HSE03 gives GeHfO4 in F-43m, no. 216 a calculated bandgap energy of 5.92 eV.

PBE predicts that Cd5ZnS3Se3 in P3m1, no. 156 (biaxial ε_∥ = +0.5%, (0001) plane) has a calculated bandgap energy of 0.69 eV.

r²SCAN gives NbMoAl10 in R-3, no. 148 (under uniaxial strain of -1% in the [0001] direction) a calculated bandgap energy of 0.00 eV.

vdW-DF-cx gives RbKAs2F12 in P-1 a calculated bandgap energy of 5.21 eV.

GW (G0W0@PBEsol) predicts that SrPbZr2O6 in Pmm2, no. 25 (biaxial ε_∥ = -1.6%, (010) plane) has a calculated bandgap energy of 4.37 eV.

PBE predicts that manganese mononitride in I-4m2, no. 119 (biaxial ε_∥ = -0.75%, (001) plane) has a calculated bandgap energy of 0.00 eV.

r2SCANh gives Hf3ZrO8 in C2/m (-3% biaxial strain in the (001) plane, other dimensions held) a calculated bandgap energy of 5.53 eV.

PBE0 gives zinc-blende aluminum monophosphide in F-43m, no. 216 a calculated bandgap energy of 3.13 eV. Measurements on it find a band gap of 2.45 eV (zincblende, 298 K, indirect).

PBE predicts that ordered TiSSe0.25Te0.75 in Pm, no. 6 (at the lattice parameters of Mo4S4SeTe3) has a calculated bandgap energy of 0.00 eV.

LDA gives TiNb3Al2C2 in P3m1, no. 156 (biaxial ε_∥ = +2.4%, (0001) plane) a calculated bandgap energy of 0.00 eV.

GW (G0W0@PBE) gives 2H-WS2 in P63/mmc a calculated bandgap energy of 1.36 eV. In the lab, WS2 (P63/mmc) shows a band gap of 1.4 eV (bulk, indirect).

HSE06@PBE gives ordered Cd0.5Zn0.5Te in R3m, no. 160 (biaxial ε_∥ = -3%, (0001) plane) a calculated bandgap energy of 1.54 eV.

AM05+SOC predicts that Sn3As2 in Pn-3m, no. 224 (at p = 1.5 GPa) has a calculated bandgap energy of 0.00 eV.

HSE06 predicts that LuS2 in P4/nmm, no. 129 has a calculated bandgap energy of 0.00 eV.

r²SCAN predicts that ordered W0.5Mo0.5N in P-3m1, no. 164 (at p = 16 GPa) has a calculated bandgap energy of 0.00 eV.

HSE06@PBE gives LaY2LuO6 in P3m1, no. 156 (under uniaxial strain of +1.5% in the [0001] direction) a calculated bandgap energy of 5.92 eV.